Simulation summary

1. Ge1 La8 S3 Se4 (R-3m): LDA average DOS within approximately ±0.4 eV of the Fermi level 0.400 states/eV per atom, G_VRH 41.69 GPa, Hill-averaged Young's modulus 107.2 GPa, single-crystal elastic constant C11 137.2 GPa, single-crystal elastic constant C12 44.83 GPa, single-crystal elastic constant C13 68.55 GPa
2. (0 1 0) Bi2 Cs1 Pb2 Rb1 surface (Imm2), thickness t = 10.5 Å: N12 (remark: doubtful: it includes the strain energy of another functional's geometry) surface energy 0.1 J/m²
3. Al3 Co1 Ta2 (R-3m), hafnium incorporated on the tantalum sublattice, 1/8 substitution: PBEsol substitutional energy -0.1 eV
4. Al1 Ba4 Zn1 (P4/mmm), neutral argon in an interstitial position, 24-atom cell, μi = μi(pure element): HSE06 (remark: doubtful: it includes the strain energy of another functional's geometry) defect formation energy 1.6 eV
5. TiNb2Mo4Al (R-3m), (10-10) surface, 5.2 Å film: r2SCAN work function φ 3.9 eV
6. MgYAlGe2 (P3m1), (11-20) surface, 6.4 Å film: HSE06 ionization potential 4.4 eV
7. Mg2 S5 Te1 Zn4 (P3), neutral zinc vacancy (next to 4 S), 36-atom cell, μi = μi(pure element): r2SCAN defect formation energy 4.7 eV
8. La1 Rh1 Sn2 (C2/m), barium incorporated on the lanthanum sublattice (14-fold site), 1/8 substitution: vdW-DF-cx (remark: doubtful: it includes the strain energy of another functional's geometry) substitutional energy 0.3 eV